Computed values

| crystal | space group | case | method | result | experiment |
|---|---|---|---|---|---|
| Ba2SrB18 (barium strontium boride) | P4/mmm | nickel in an interstitial position (Ni_i) | r2SCAN | binding energy of one added Ni atom -2.63 eV; volume that one added Ni atom takes up 5.2 Å³; change of the cell's net moment with one Ni atom added 1.01 μB | - |
| Cu2HgSiTe3S | Cm | - | the study of doping limits (r²SCAN+rVV10, against HSE06's band edges) | n-type doping limit below the conduction-band bottom 0.37 eV; p-type doping limit above the valence-band top -0.24 eV | - |
| SrLa2O4 (strontium lanthanum oxide) | Pnma | - | r2SCAN | density 6.11 g/cm³; energy above competing phases 43 meV/atom; cohesive energy 6.44 eV/atom | - |
| Gd2CoGe2 (gadolinium cobalt germanide) | C2/m | - | r2SCAN | formation energy -0.73 eV per atom | - |
| Fe3GaSi2 (iron gallium silicide) | P212121 | - | r2SCAN | largest atomic moment 1.81 μB; magnetisation 0.74 T; size of the spin polarisation at Fermi level 59 %; lead of parallel spins over the best other order 36 meV per magnetic atom | - |
| TmAgTe2 | P-421m | (100) surface | r²SCAN+rVV10 | surface energy 0.63 J/m² | - |
| eta-phase (Nb3Ni2Si) | - | - | r2SCAN | formation energy -0.42 eV per atom | - |
| Sc-Fe-Al compound Sc3Fe8Al | R3m | - | r2SCAN | formation energy -0.15 eV per atom | - |
| SnGe7O16 | Pmmm | (100) surface | r2SCAN | surface energy 1.24 J/m² | - |
| Br24Cl12Cs12GaPb11 | P1 | - | r2SCAN | density 4.66 g/cm³; energy above competing phases 33 meV/atom; cohesive energy 3.05 eV/atom | - |
| ScZr2Sb (scandium zirconium antimonide) | I-4 | (001) slab | r²SCAN+rVV10 | work function 3.60 eV | - |
| HfPtSi (hafnium platinum silicide) | Pnma | - | r2SCAN | elongation of the equilibrium shape 1.06; flatness of the equilibrium shape 1.02; share of the equilibrium shape on its main form of face 33.8 %; mean surface energy of the equilibrium shape 2.04 J/m²; formation energy of a 5 nm particle -0.903 eV per atom; sphericity of the equilibrium shape 0.94 | - |
| Fe-Pd compound Fe3Pd8 | Cmmm | (010) slab | r2SCAN | surface energy 1.83 J/m² | - |
| Gd-Mn-Al compound GdMnAl4 | Cmcm | (150) slab | r2SCAN | work function 3.91 eV | - |
| Cd16Se31TeZn16 | Imm2 | - | HSEsol | volume 25.2 Å³ per atom | - |
| Fe-Co-Ga compound FeCoGa2 | P4/mmm | - | OFR2 | density 9.17 g/cm³; states at Fermi level 0.72 per eV per atom | - |
| Pr5CoSb2 (praseodymium cobalt antimonide) | Pnma | (011) slab | RPBE | adsorption energy of H by RPBE -0.82 eV; adsorption energy of OH by RPBE -2.05 eV; adsorption energy of H less that of OH by RPBE 1.23 eV | - |
| V-W compound VW3 | Fm-3m | - | PBEsol | shear modulus 129 GPa; Young's modulus 339 GPa | - |
| Ga2SbP | P-4m2 | - | r2SCAN | shear modulus 43 GPa; Young's modulus 107 GPa | - |
| NiIrCl6 (nickel iridium chloride) | P-31c | - | r²SCAN+rVV10 | largest atomic moment 1.49 μB; magnetisation 0.07 T; size of the spin polarisation at Fermi level 100 %; lead of parallel spins over the best other order 17 meV per magnetic atom | - |
| alpha-Fe2O3 | R-3c | - | r2SCAN | largest atomic moment 3.70 μB; magnetisation 0.00 T; lead of parallel spins over the best other order -397.9 meV per magnetic atom | ordered moment 5 μB (α, corundum, for Fe), saturation magnetisation 0.00314 T (α (hematite, corundum type), weak moment of canted antiferromagnet) |
| Ga4SnO8 (gallium tin oxide) | C2/m | - | r²SCAN+rVV10 | bulk modulus 166 GPa | - |
| scheelite LaNbO4 | - | (001) slab | r2SCAN | semilocal electron affinity 2.67 eV; semilocal ionisation energy 7.34 eV | - |
| Cu2CdSnTe2S2 | C2 | neutral S vacancy, S-rich | r²SCAN+rVV10 | formation energy 1.92 eV | - |
| Al2SbP | P-4m2 | - | r2SCAN | static permittivity that screens a point charge 10.8 | - |
| WCl2 (tungsten chloride) | Cmce | - | r2SCAN | density 5.25 g/cm³; energy above competing phases -29 meV/atom; cohesive energy 4.45 eV/atom | density 5.436 g/cm³ (298 K); WCl2 (phase not stated): cohesive energy 322.1 kcal/mol (standard atomization enthalpy) |
| NNb2O5Y | Pnma | (301) slab | r2SCAN | surface energy 1.13 J/m² | - |
| SrHgAs2O7 | P-1 | (010) surface | r2SCAN | semilocal electron affinity 4.89 eV; semilocal ionisation energy 7.00 eV | - |
| Li4Ni2O10Si3 | C2/c | neutral oxygen vacancy (V_O) | r²SCAN+U | change of the net moment by a vacancy 0.00 μB | - |
| Al2Ga2O8Si | C2/m | - | HSE06 | calculated least direct gap 5.40 eV | - |
| Bi31FeO32Se16 | P4mm | - | r2SCAN | volume 18.5 Å³ per atom | - |
| Ba2Sc2O5 (barium scandium oxide) | Pbam | - | r²SCAN, without spin-orbit coupling, over all directions | mean electron effective mass 1.13 electron masses | - |